DFT results

compound & space group & system & functional & remark & substitutional energy [eV] \\
\hline
S$_5$SeSn$_4$Te$_2$ & Pm & Cl atom occupying a S lattice site (site 5 of 5), 1-in-10 replacement & r²SCAN+D3(BJ) & - & -0.44 \\
CdS$_2$Te$_2$Zn$_3$ & P3m1 & As atom occupying a Te lattice site (site 1 of 2), 1-in-8 replacement & LDA & doubtful: it includes the strain energy of another functional's geometry & 0.87 \\
Au$_5$Cr$_3$ & Cmmm & Ti atom occupying a Cr lattice site (next to 8 Au and 4 Cr), 1-in-12 replacement & GGA-PBEsol & not the ground state & -1.89 \\
Al$_3$In$_5$N$_8$ & Pm & C atom occupying a N lattice site (site 1 of 6), 1-in-16 replacement & SevenNet-0 (machine-learned potential) & - & 2.56 \\
AlO$_4$W & C2/m & Mo atom occupying an Al lattice site, 1-in-8 replacement & r²SCAN & doubtful: the cells may differ in a second way, such as a distortion that only some of them made, so their differences needn't come from the stated change & 4.53 \\
Ga$_4$Zr$_5$ & P6$_3$/mcm & Ta atom occupying a Zr lattice site (14-fold site), 1-in-20 replacement & HSE & - & 0.44 \\
cubic BaZrO3 & Pm-3m & Pd substituting for Zr, 1 in 8 & r²SCAN & - & 9.93 \\
C$_2$N$_4$Si & Pn$\bar{3}$m & Ag atom occupying a Si lattice site, 1-in-4 replacement & GGA-PBEsol & - & 7.53 \\
Cu3Au-type Ir$_3$Ta & - & Pd atom occupying an Ir lattice site, 1-in-24 replacement & HSE & doubtful: it includes the strain energy of another functional's geometry & 0.80 \\
TeV$_3$ & Pm$\bar{3}$n & I atom occupying a Te lattice site, 1-in-8 replacement & MS-B86bl & doubtful: it includes the strain energy of another functional's geometry & 2.42 \\
ZrInSeS & R3m & W substituting for Zr, 1 in 7 & GGA-PBEsol & - & 3.23 \\
Cu$_4$MgPt & F$\bar{4}$3m & Ag atom occupying a Mg lattice site, 1-in-4 replacement & r²SCAN+SOC & - & 1.19 \\
Au$_4$HfMg$_3$ & P4/mmm & Li atom occupying a Mg lattice site (site 1 of 2), 1-in-12 replacement & HSE & - & 0.20 \\
C$_3$Hf$_5$N$_4$Zr$_2$ & Cm & O atom occupying a N lattice site (site 3 of 4), 1-in-12 replacement & r²SCAN+D3(BJ) & - & -1.49 \\
Al$_2$C$_2$Hf$_3$Ta & P3m1 & Sc atom occupying a Hf lattice site (site 2 of 3), 1-in-12 replacement & GGA-PBEsol & - & 0.52 \\
HfIr$_4$Zn$_2$Zr & P4/mmm & Ti atom occupying a Zr lattice site, 1-in-4 replacement & SOGGA & doubtful: it includes the strain energy of another functional's geometry & -0.18 \\
HfN$_2$Sc & P4/mmm & vanadium atom occupying a Hf lattice site, 1-in-8 replacement & SevenNet-l3i5 (machine-learned potential) & - & 1.83 \\
CdCl$_6$Cs$_2$Sn & Fm$\bar{3}$m & S atom occupying a Cl lattice site, 1-in-18 replacement & r²SCAN+D3(BJ) & - & 2.21 \\
CaO$_6$Y$_2$Zr & R3 & Ba atom occupying an Y lattice site (site 2 of 2), 1-in-8 replacement & MACE-MPA-0 (machine-learned potential) & - & 3.45 \\
Ca5Ir3O12 & P-62m & Cd substituting for Ca (6-fold site), 1 in 10 & mBEEF & doubtful: it includes the strain energy of another functional's geometry & 4.72 \\
IrPdTi$_6$ & Pm$\bar{3}$ & Co atom occupying an Ir lattice site, 1-in-4 replacement & GGA-PBEsol & - & 1.73 \\
AlN & F$\bar{4}$3m & Zr atom occupying an Al lattice site, 1-in-27 replacement & HSE & doubtful: it includes the strain energy of another functional's geometry & 2.63 \\
Ag & - & substitutional Zr atom, 1-in-27 replacement & GGA-PBEsol & doubtful & 0.30 \\
Au$_7$In$_2$Sb$_2$Zn & Fmmm & Ni atom occupying an Au lattice site (6-fold site), 1-in-14 replacement & GGA-PBEsol & doubtful: it relaxed to a cell whose proportions differ from the given one's by over 8% & 0.23 \\